Computed values

With PET-OMat-S (machine-learned potential), we obtain for a neutral vacancy on the Nb sublattice (V_Nb) in A15 Nb3Rh (Rh-rich environment, 32 atoms per supercell) an energy of formation of 2.50 eV.

Calculations on a neutral N vacancy (site 1 of 6) in InGa2Al3N6 (space group P1) (24-atom cell, from the pure elements) with DFT (PBEsol) (remark: doubtful: it relaxed to a cell whose proportions differ from the given one's by over 8%) yield an energy of formation of 3.94 eV.

With DFT (PBE), we obtain for a neutral vacancy on the Se sublattice (V_Se) in PbMgSeTe (space group #160) (28 atoms per supercell, pure elements as reference) an energy of formation of 2.75 eV.

Calculations on a neutral vacancy on the Pb sublattice (V_Pb) (next to 5 S and 1 Se) in Pb3S2Se (space group #139) (30 atoms per supercell, pure elements as reference) with DFT (PBE) (remark: doubtful) yield an energy of formation of 1.99 eV.